At the r²SCAN level, the ordered Mg0.5Zn0.5S(10-12) surface (P3m1) (terminated by a half layer of Mg, with S beneath) shows a mean surface energy of 0.78 J/m², a filled surface states above valence top of 0.70 eV and a mean tensile surface stress averaged over directions of 0.3 N/m. According to r2SCAN+rVV10, the ordered SiSe1.5S0.5(100) surface (Cm) (Se-terminated, with S beneath and, on the other side, terminated by 2 Se, with 2 Si beneath) has a mean surface energy of 0.12 J/m² and a mean tensile surface stress averaged over directions of 0.1 N/m. According to r²SCAN, the τ4-FeAl3Si2(110) surface (Pbcn) (Al2Si2-terminated, with Al beneath and, on the other side, Al-terminated, with Si beneath) has a mean surface energy of 1.32 J/m² and a mean tensile surface stress averaged over directions of 3.2 N/m. At the r²SCAN level, the Cr2 Te4 V1(001) surface (C2/m) (Cr-terminated, with Te beneath and, on the other side, Te-terminated, with V beneath) shows a mean surface energy of 0.72 J/m² and a mean tensile surface stress averaged over directions of 0.6 N/m. According to r²SCAN, the Al1 Mn2 Ta1(111) surface (Fm-3m) (Ta-terminated, with Mn beneath and, on the other side, Mn-terminated, with Al beneath) has a mean surface energy of 2.41 J/m² and a mean tensile surface stress averaged over directions of 1.6 N/m. At the r²SCAN level, the Al2 Co3 Fe1(001) surface (P4/mmm) (Co-terminated, with Fe beneath and, on the other side, Al-terminated, with Co and Al beneath) shows a mean surface energy of 2.65 J/m² and a mean tensile surface stress averaged over directions of 1.3 N/m. According to r²SCAN, the Al4 In3 Sr11(100) surface (Fm-3m) (terminated by 4 Sr, with 4 Sr and 4 Al beneath and, on the other side, Sr6In4-terminated, with 4 Sr beneath) has a mean surface energy of 0.53 J/m² and a mean tensile surface stress averaged over directions of 0.5 N/m. According to r²SCAN, the Mg17 Sr2(0001) surface (P63/mmc) (Mg-terminated, with 3 Mg beneath and, on the other side, Sr2Mg6-terminated, with Mg beneath) has a mean surface energy of 0.75 J/m² and a mean tensile surface stress averaged over directions of 0.3 N/m. According to r²SCAN, the Ba3 Ga1 In1 Sn2(001) surface (Imm2) (Ba-terminated, with Sn and Ga beneath and, on the other side, Ba-terminated, with Sn and In beneath) has a mean surface energy of 0.30 J/m² and a mean tensile surface stress averaged over directions of 0.6 N/m. According to r²SCAN, the double perovskite Ba2CaOsO6(100) surface (O-terminated, with 2 Ba beneath and, on the other side, CaOsO4-terminated, with O beneath) has a mean surface energy of 1.09 J/m² and a mean tensile surface stress averaged over directions of 1.3 N/m. According to r²SCAN, the Cr2 Cu1 Se4(110) surface (Fd-3m) (terminated by a half layer of Se, with Cr beneath and, on the other side, terminated by a half layer of Se, with CuCrSe2 beneath) has a mean surface energy of 0.87 J/m² and a mean tensile surface stress averaged over directions of -0.1 N/m. According to r²SCAN, the Hf9 Mo4 Si1(10-10) surface (P63/mmc) (terminated by 2 Hf, with 2 Hf beneath and, on the other side, terminated by 2 Hf, with Si beneath) has a mean surface energy of 2.18 J/m² and a mean tensile surface stress averaged over directions of 1.4 N/m. According to r²SCAN, the ordered Cd0.2Zn0.8Se0.8S0.2(010) surface (Imm2) (Se-terminated, with Zn and Zn beneath and, on the other side, Se-terminated, with Zn and CdS beneath) has a mean surface energy of 0.40 J/m² and a mean tensile surface stress averaged over directions of 0.5 N/m. At the r²SCAN level, the (0001) surface of Zr3O (R32) (ending in 3 Zr over O and, on the other side, ending in O over 3 Zr) shows a mean surface energy of 1.94 J/m² and a mean tensile surface stress averaged over directions of 0.6 N/m. According to r2SCAN+rVV10, the ordered Hg0.5Cd0.5Te0.5S0.5(0001) surface (R3m) (terminated by a half layer of Hg, with S beneath and, on the other side, terminated by a half layer of Hg, with Te beneath) has a mean surface energy of 0.71 J/m² and a mean tensile surface stress averaged over directions of 1.6 N/m. At the r²SCAN level, the (110) surface of L12 TaCo3 (Pm-3m) (ending in 2 Co over TaCo and, on the other side, ending in TaCo over 2 Co) shows a mean surface energy of 2.89 J/m² and a mean tensile surface stress averaged over directions of 1.3 N/m. At the r²SCAN level, the As2 Er2 Ni1(10-10) surface (P63/mmc) (terminated by As (out of Er2As), with 2 Er (out of Er2As) and Ni2As2 beneath) shows a mean surface energy of 1.37 J/m² and a mean tensile surface stress averaged over directions of 0.8 N/m. According to r²SCAN, the Fe3 Si1(111) surface (Fm-3m) (terminated by a half layer of Fe, with Fe and Fe beneath and, on the other side, terminated by a half layer of Fe, with Si beneath) has a mean surface energy of 2.37 J/m² and a mean tensile surface stress averaged over directions of 1.9 N/m. At the r²SCAN level, the pyrite-type CuTe2(110) surface (Te-terminated, with CuTe beneath and, on the other side, CuTe-terminated, with Te beneath) shows a mean surface energy of 0.32 J/m² and a mean tensile surface stress averaged over directions of 0.3 N/m. At the r²SCAN level, the CaCu5-type YNi5(10-10) surface (YNi-terminated, with Ni beneath and, on the other side, Ni-terminated, with 2 Ni beneath) shows a mean surface energy of 2.08 J/m² and a mean tensile surface stress averaged over directions of 1.5 N/m. At the r²SCAN level, the (110) surface of ZnPt2AuO6 (Cmmm) (ending in 2 O over ZnPt and, on the other side, ending in O over PtAu) shows a mean surface energy of 1.06 J/m² and a mean tensile surface stress averaged over directions of 7.4 N/m. At the r²SCAN level, the Ir3 Se8(11-20) surface (R-3) (IrSe2-terminated, with Se beneath and, on the other side, Se-terminated, with Se and Ir2Se2 beneath) shows a mean surface energy of 0.81 J/m² and a mean tensile surface stress averaged over directions of 0.7 N/m. According to r²SCAN, the ordered HgGeAs0.5P1.5(001) surface (C2) (As-terminated, with Hg beneath and, on the other side, Hg-terminated, with P beneath) has a mean surface energy of 0.64 J/m² and a mean tensile surface stress averaged over directions of 1.5 N/m. According to r²SCAN, the brownmillerite Ca2MnAlO5(100) surface (terminated by a half layer of O, with Mn beneath and, on the other side, terminated by a half layer of O, with Ca beneath) has a mean surface energy of 1.91 J/m² and a mean tensile surface stress averaged over directions of 0.4 N/m.